Calculated properties

Task: estimate the PBEsol on r2SCAN geometries result for an Li atom dissolved interstitially in amorphous TaC (relaxation started from the biggest holes in the network, averaged over sites) (remark: the same calculation in r2SCAN missed its lab check; a learned potential made the glass; the glass settled further at some sites; an estimate, as the glass settled further at some sites; single hops understate the barrier to diffusion).
Answer: transition-state solution energy for the easiest hop, relative to bulk lithium 0.58 eV

Q: What does HSE06 on r2SCAN+rVV10 geometries give for (Mg, Ta)-codoped t-HfO2 (P42/nmc) with dopants on 6.25% and 12.5% of cation sites, respectively (unstressed, disorder represented by a single Hf26Ta4Mg2O64 quasirandom cell) (remark: not checked against measurements; the tetragonal cell is distorted, and is tetragonal only on average)?
A: The top of the occupied states relative to that of the polar Pca2_1 phase, anion-aligned is -0.25 eV and the conduction band minimum relative to that of the polar Pca21 phase (aligned at the anions) is -0.15 eV.